DFT results

crystal  space group  theory  result
hexagonal CrMnGaC  P6₃mc  r2SCAN meta-GGA  σ_abs/V for a small spherical nanoparticle in water at λ = 400–700 nm 13 μm²/μm³; σ_abs/V for a small spherical nanoparticle in water at λ = 700–1350 nm 4.2 μm²/μm³
tetragonal Rb₂KNpF₈  I-4m2  r2SCAN meta-GGA  magnetic moment 0.17 Bohr magnetons per atom
Ti2Ni2RhIrAl2  P-4m2  r2SCAN meta-GGA  elastic modulus c11 338 GPa; elastic modulus c12 90.9 GPa; elastic modulus c13 172 GPa; elastic modulus c33 256 GPa; elastic modulus c44 123 GPa; elastic modulus c66 42.0 GPa
tetragonal V₂CoGa  P4/mmm  r2SCAN meta-GGA  vanadium 3d density of states at the Fermi energy per eV per vanadium atom 1.19; cobalt 3d density of states at the Fermi energy per eV per cobalt atom 0.42; gallium 4s density of states at the Fermi energy per eV per gallium atom 0.011; gallium 4p density of states at the Fermi energy per eV per gallium atom 0.21
rhombohedral CdMn₃Cl₈  R-3m  r²SCAN+U+rVV10 shifted to the HSE06 gap  n_∞ 1.82; high-frequency dielectric constant 3.32; refractive index n (λ = 589 nm) 1.85; Δn (long-wavelength limit) 0.047; birefringence at a wavelength of 589 nm 0.051; Abbe value 40
monoclinic BiCo₃O₈  C2/m  HSE06 hybrid DFT  calculated smallest valence-to-conduction band separation at the same k-point 2.38 eV; calculated SOC-corrected band gap 2.37 eV
cubic Mg₁₇Ga₁₂  I-43m  r2SCAN meta-GGA  real part of the dielectric constant at a wavelength of 633 nm -35; imaginary part of the dielectric constant at a wavelength of 633 nm 30
FePt2  P63/mmc  r2SCAN meta-GGA  volume magnetization μ_0M 1.09 T; spin polarization at the Fermi level -53 %